Simulation summary

HN(CH₃)₂* on Mo(111); rev-vdW-DF2 (remark: this method missed its lab check); adsorption energy E_ads (negative = bound) -1.31 eV; formation energy relative to CH₄(g), NH₃(g) and H₂(g) 0.58 eV